Simulation summary

bare (111)-oriented rhodium surface, surface Rh atom (bonded to 9 Rh, and to N of the adsorbate; 0.1 Å above the adsorbate-free surface's top heavy atom) beside the adsorbed product of the step NH3 → NH2* + H* (NH3 dissociates at a bond to H), areal coverage of 1.01 per square nanometer
functional: r2SCAN on r2SCAN+rVV10 geometries
remark: the product may have lower forms
Bader charge of Rh (ground state): 0.13 e
Bader charge of Rh (with the core hole, counting its charge): 0.00 e

ZrC (Fm3̄m), Rh diffusion by exchange with a vacancy, substituting for Zr, as a complex with a vacant Zr site
functional: r2SCAN
Bader charge of Rh (at the transition state): 0.03 e
magnetic moment of Rh (at the transition state): 0 μB
relaxation volume (at the transition state): 3.4 Å³
shortest Rh-C distance (at the transition state): 1.99 Å

OsAl (Pm3̄m), Rh incorporated on the Al sublattice (RhAl)
functional: r2SCAN
Bader charge of Rh: -0.13 e
magnetic moment of Rh: 0 μB
relaxation volume: 1.9 Å³
shortest Rh-Os distance: 2.62 Å
shortest Rh-Al distance: 2.98 Å